DFT results

DFT (PBEsol) run on RuSe2 [Pnnm, #58], with the lattice vectors of FeSe2 finished: average nearest-neighbor distance = 2.341 angstrom, avg. NN distance at the Ru site (6 neighbors) = 2.357 angstrom
DFT (PBE) run on Hf2Zr2N3 [R3m, #160], +1.6% (0001) biaxial strain, out-of-plane dimension fixed finished: average nearest-neighbor distance = 2.284 angstrom, shortest Hf–X distance (X in the first shell) = 2.259 angstrom, longest center-to-vertex distance in the Hf coordination polyhedron = 2.316 angstrom
DFT (PBEsol) run on NiCuAl [I4mm, #107], +2% (100) biaxial strain, out-of-plane dimension fixed finished: average nearest-neighbor distance = 2.481 angstrom, shortest Cu–X distance (X in the first shell) = 2.528 angstrom, longest center-to-vertex distance in the Cu coordination polyhedron = 2.967 angstrom
r2SCAN meta-GGA run on Ba3Zr2TiO9 [P4/mmm, #123], [110] axis strained by +1%, remaining dimensions unchanged finished: average nearest-neighbor distance = 2.216 angstrom, shortest Ba–X distance (X in the first shell) = 2.851 angstrom, longest center-to-vertex distance in the Ba coordination polyhedron = 2.985 angstrom
DFT (PBE) run on 8H-ZnS, -3% (0001) biaxial strain, out-of-plane dimension fixed finished: average nearest-neighbor distance = 2.306 angstrom, shortest Zn–X distance (X in the first shell) = 2.306 angstrom, longest center-to-vertex distance in the Zn coordination polyhedron = 2.321 angstrom
DFT (PBE) run on WMoTe4, atomically thin sheet finished: average nearest-neighbor distance = 2.731 angstrom, thickness between the outermost atoms = 3.618 angstrom, cell parameter a = 3.547 angstrom, cell length b = 6.146 angstrom, avg. NN distance at the Te site (3 neighbors) = 2.733 angstrom
PBE+D3(BJ) run on HfPtSe4 [P-3m1, #164], with the lattice vectors of TiPtSe4 finished: average nearest-neighbor distance = 2.568 angstrom, avg. NN distance at the Hf site (6 neighbors) = 2.649 angstrom
DFT (PBEsol) run on ferruccite (NaBF4) [Cmcm], +2.4% shear strain between [010] and [001] finished: average nearest-neighbor distance = 1.557 angstrom, shortest B–X distance (X in the first shell) = 1.404 angstrom, longest center-to-vertex distance in the B coordination polyhedron = 1.409 angstrom